DFT results

Calculations on one impact of a neutral 15 eV He atom on pristine tungsten (100) surface (normal incidence, impact parameters 0.42 Å to top-layer W and 1.76 Å to W at depth 1.5 Å, slab at 0 K, depth measured from the topmost host atom, positive inward) with r2SCAN molecular dynamics (remark: one trajectory, not a mean) yield an Ek(projectile) at t = 0.5 fs of 14.98 eV, an Ek(projectile) at t = 2.9 fs of 14.91 eV, an Ek(projectile) at t = 5.3 fs of 14.76 eV, an Ek(projectile) at t = 7.8 fs of 13.50 eV, an Ek(projectile) at t = 10.5 fs of 1.80 eV and an Ek(projectile) at t = 11.9 fs of 6.32 eV.

Calculations on one impact of a neutral 25 eV Ar atom on Cl/Si(100) at a coverage of 10.2 atoms/nm² (starting from the clean p(2×2) buckled-dimer surface) (incident along the normal, aimed at a point 0.1 Å from the highest Si atom, on a line that passes 1.85 Å from Cl 1.0 Å above the top and 0.10 Å from Si at the top, slab at 0 K, depths below the host's highest atom, negative above it) with r2SCAN molecular dynamics (remark: one trajectory, not a mean) yield an Ek(projectile) at t = 1.2 fs of 25.02 eV, an Ek(projectile) at t = 7.1 fs of 24.92 eV, an Ek(projectile) at t = 13.1 fs of 24.00 eV, an Ek(projectile) at t = 19.2 fs of 20.12 eV, an Ek(projectile) at t = 26.5 fs of 9.98 eV and an Ek(projectile) at t = 30.4 fs of 3.60 eV.

With r2SCAN molecular dynamics, we obtain for one impact of a neutral 4 eV Xe atom on pristine platinum (111) surface (target at 0 K, bombarded at 45° to the normal, line of incidence 0.44 and 1.89 Å from two Pt atoms in the top surface plane, depth zero at the highest host atom, negative on the vacuum side) (remark: one trajectory, not a mean) an Ek(projectile) at t = 1.3 fs of 4.07 eV, an Ek(projectile) at t = 27.2 fs of 4.10 eV, an Ek(projectile) at t = 53.6 fs of 4.12 eV, an Ek(projectile) at t = 80.1 fs of 4.01 eV, an Ek(projectile) at t = 107.5 fs of 3.40 eV and an Ek(projectile) at t = 137.4 fs of 2.46 eV.